Simulation summary

With r2SCAN, we obtain for BaCaSc4O8 (space group F-43m) an effective mass of electrons of 0.90 m₀.
With SevenNet-l3i5 (machine-learned potential), we obtain for HfZrS2 (space group Pmma) (remark: without LO-TO splitting) a highest Γ-point phonon frequency of 358 1/cm.
With SevenNet-0 (machine-learned potential), we obtain for zircon (ZrSiO4) (+1% biaxial strain in the (110) plane) an energy relative to the unstrained structure of 2.094 meV per atom and an average in-plane stress (σ_xx + σ_yy)/2 (tensile > 0) of 2.950 GPa.
With PBEsol, we obtain for CuAg3C4N4S4 (space group P1) an effective mass of electrons of 0.67 m₀.
With r²SCAN+D3(BJ), we obtain for C36H30Se6 (space group P-1) a computed minimum direct band gap of 1.278 eV.
With rSCAN, we obtain for alpha-Pt2Si (-1% uniaxial strain along [110]) a DOS within ~0.2 eV of E_F of 0.230 states/eV per atom and a mean carrier speed at the Fermi energy of 11.47 10⁵ m/s.
With r2SCAN, we obtain for ScPt5Sn2 (space group I4/mmm) a DOS within ~0.2 eV of E_F of 0.408 states/eV per atom.
With MS0, we obtain for Mn2Cd5Ga (space group Pbam) a total magnetic moment per atom of 0.96 μB/atom.
Calculations on ZrIrCuAl (space group P42/mmc) with PET-OMat-S (machine-learned potential) yield an energy relative to the ordered F-43m structure of 93.69 meV per atom.
Calculations on K2Pd (space group P6/mmm) with AM05 yield a DOS within ~0.2 eV of E_F of 0.313 states/eV per atom, a mean carrier speed at the Fermi energy of 7.188 10⁵ m/s, a c11 of 23.87 GPa, a c12 of 24.38 GPa, a c13 of 6.46 GPa and a c33 of 29.17 GPa.
With HSE06, we obtain for Ta4Fe3 (space group P6/mmm) a DOS within ~0.2 eV of E_F of 0.466 states/eV per atom, a spin polarization near the Fermi level of 29.36 % and a largest single-site spin moment (m_max) of 2.877 μB.
Calculations on AuAg4 (space group I4/m) with LDA yield a B_0 of 158 GPa.